DFT-PBE run on rock-salt scandium mononitride [Fm-3m], cell parameters taken from HfN finished: density of states N(E) averaged over approximately EF ± 0.2 eV = 0.020 states/eV per atom
DFT-PBEsol run on ordered Hf0.25Zr0.25Ti0.5Si [Pm] finished: cell length a = 5.122 Å, unit cell dimension b = 3.694 Å, cell length c = 6.711 Å, ρ = 6.251 g/cm^3, mean nearest-neighbour (NN) spacing = 2.525 Å, β (conventional cell) = 91.11 °